First-principles data

HgZn3Te4 (No. 156); PBEsol (remark: doubtful: two programs disagree under PBEsol); lattice thermal conductivity (κxx + κyy + κzz)/3 at 300 K: 2.696 W/m-K; lattice thermal conductivity perpendicular to the c axis at 300 K: 3.207 W/m-K; c-axis κ_lat at 300 K: 1.675 W/m-K; isotopically pure lattice thermal conductivity κ_pure at 300 K, averaged over x, y and z: 2.746 W/m-K